DFT results

When Sn at the As position (Sn_As) in tetragonal Sc₅As₄S (I4/m, no. 87) (1 in 16) is calculated with optB88-vdW, the density of states within about 0.4 eV of the Fermi level is 0.232 states/eV per atom.

We ran r2SCAN+SOC on monoclinic PdVTi₃Si₃ (Pm, no. 6) and found that its density of states within about 0.4 eV of the Fermi level is 0.843 states/eV per atom.

We ran AM05 on trigonal Ni₅Co₂Fe₃ (P3m1, no. 156) and found that its density of states within about 0.4 eV of the Fermi level is 1.298 states/eV per atom, its spin polarisation near the Fermi level is -38.48 % and its largest spin moment on one atom is 2.350 μB.

When Zn at the Fe position (Zn_Fe) in tetragonal FeZr₃ (P4/mmm, no. 123) (1 in 8) is calculated with r²SCAN, the density of states within about 0.4 eV of the Fermi level is 1.073 states/eV per atom, the spin polarisation near the Fermi level is -11.61 % and the largest spin moment on one atom is 1.794 μB.

We ran GGA-PBEsol on Pb at the Al position (Pb_Al) (8-fold site) in rhombohedral Al₄NiCo₂Rh (R3̄m, no. 166) (6.25% Pb) and found that its density of states within about 0.4 eV of the Fermi level is 0.508 states/eV per atom, its spin polarisation near the Fermi level is -2.65 %, its net spin moment of the cell is 5.129 μB and its largest spin moment on one atom is 0.533 μB.

When Mn9SiGe2 (P-3m1) is calculated with PBEsol+SOC, the density of states within about 0.4 eV of the Fermi level is 1.216 states/eV per atom, the largest spin moment on one atom is 2.316 μB and the largest orbital moment on one atom, in size is 0.016 μB.

We ran HISS on Li at the Zn position (Li_Zn) (next to 5 Pd, 1 Ti and 8 Zn) in tetragonal Zn₃Pd₂Ti (P4mm, no. 99) (1 in 12) and found that its density of states within about 0.4 eV of the Fermi level is 0.286 states/eV per atom, its spin polarisation near the Fermi level is 3.08 % and its largest spin moment on one atom is 1.111 μB.

When Pt at the Cu position (Pt_Cu) (site 1 of 3) in orthorhombic Cu₅Pd (Cmmm, no. 65) (1 in 30) is calculated with r2SCAN+SOC, the density of states within about 0.4 eV of the Fermi level is 0.315 states/eV per atom.